Compound, Symmetry, Case, Theory, Result
monoclinic FePS, "P2_1/c, #14", -, DFT (r2SCAN), "ratio of the lattice thermal conductivity in r2SCAN at 300 K in the best direction to that in the worst 1.1; lattice thermal conductivity in r2SCAN at 300 K in the worst direction 61.92 W/(m K); mean width of the phonons, as a share of their frequency, in r2SCAN at 300 K 0.1 %; lattice thermal conductivity in its best direction at 300 K by the Boltzmann equation in r2SCAN 66.30 W/(m K); free path beyond which half of the heat is carried at 300 K by the Boltzmann equation in r2SCAN 76.8 nm; mean lattice thermal conductivity with one isotope of each element at 300 K by the Boltzmann equation in r2SCAN 67.63 W/(m K)"
boron oxide-II, -, -, DFT (r2SCAN), "ratio of the lattice thermal conductivity in r2SCAN at 300 K in the best direction to that in the worst 1.2; lattice thermal conductivity in r2SCAN at 300 K in the worst direction 99.30 W/(m K); mean width of the phonons, as a share of their frequency, at 300 K by the Boltzmann equation in r2SCAN 0.3 %; lattice thermal conductivity in its best direction at 300 K by the Boltzmann equation in r2SCAN 117.34 W/(m K); free path beyond which half of the heat is carried at 300 K by the Boltzmann equation in r2SCAN 163.1 nm; mean lattice thermal conductivity with one isotope of each element at 300 K by the Boltzmann equation in r2SCAN 113.76 W/(m K)"
marcasite ruthenium diphosphide, -, -, DFT (r2SCAN), "ratio of the lattice thermal conductivity in r2SCAN at 300 K in the best direction to that in the worst 1.0; lattice thermal conductivity in r2SCAN at 300 K in the worst direction 39.51 W/(m K); mean width of the phonons, as a share of their frequency, at 300 K by the Boltzmann equation in r2SCAN 0.4 %; lattice thermal conductivity in its best direction at 300 K by the Boltzmann equation in r2SCAN 41.26 W/(m K); free path beyond which half of the heat is carried at 300 K by the Boltzmann equation in r2SCAN 81.8 nm; mean lattice thermal conductivity with one isotope of each element at 300 K by the Boltzmann equation in r2SCAN 43.63 W/(m K)"
monoclinic LiP4, "C2/m, #12", temperature: 300, DFT (r2SCAN), ratio of the lattice thermal conductivity in r2SCAN at 300 K in the best direction to that in the worst 9.6; share of the lattice thermal conductivity that is tunnelling between modes at 300 K by the Boltzmann equation in r2SCAN 2 %; share of the heat-carrying phonons' scattering that is by four-phonon collisions at 300 K by the Boltzmann equation in r2SCAN 15 %